Simulation summary

HZO (HfZrO4) (C2/m), keeping the HfTiO4 lattice
functional: PBE
calculated electronic band gap: 5.05 eV

hafnium zirconium sulfide HfZrS4 (P-3m1), -0.8% [1-100] uniaxial strain
functional: PBE+D3(BJ)
V/N: 21.5 Å³ per atom

Al2SSe (Pmn2_1)
functional: HSE06@PBE
calculated electronic band gap: 2.51 eV

PdSSe (Pca2_1), (001)-plane biaxial strain: -2%
functional: rev-vdW-DF2
V/N: 20.3 Å³ per atom

CdSeTeZn (R3m), -3.6% biaxial strain parallel to (10-10), zero out-of-plane strain
functional: PBE
wavenumber of the lowest-lying optical phonon at the Brillouin zone centre (negative if imaginary): 31.79 cm⁻¹

cesium tin(IV) iodide double perovskite, -1% [001] uniaxial strain
functional: PBEsol
density: 4.952 g/cc
mean NN distance: 3.137 angstrom
shortest Sn–neighbor distance in the first coordination shell: 2.868 angstrom
largest Sn–ligand distance in the first coordination shell: 2.873 angstrom
average Poisson strain: 0.398 %

platinum palladium ruthenium silicide Pt2Pd3RuSi3 (Pm), -0.75% [100] uniaxial strain
functional: vdW-DF
calculated electronic band gap: 0.00 eV

CdZnO2 (P3m1), +0.75% biaxial strain in the (0001) plane
functional: PET-OMat-S (machine-learned potential)
strain energy: 0.745 meV atom⁻¹
average in-plane stress (tensile positive): 1.068 GPa

gallium arsenide (GaAs) (P6_3/mmc)
functional: rVV10
density: 4.290 g/cc
mean NN distance: 2.385 angstrom
a-axis length: 4.131 angstrom
length of lattice vector c: 7.578 angstrom
⟨d_NN⟩ (As site, 3-fold coordination): 2.385 angstrom
measured: GaAs (zincblende, F-43m): density 5.32 g/cm³ (300 K)

SnSi7C8 (Pm), -1.5% biaxial strain in the (001) plane
functional: PBE
calculated electronic band gap: 1.32 eV

Ga2AlBN4 (P3m1)
functional: r²SCAN+rVV10
m_e*: 0.30 m_0

carbon (C) (R-3m), initial structure: R-3m, variant 2
functional: optB88-vdW
ΔE (vs. P63/mmc phase): 8.28 meV atom⁻¹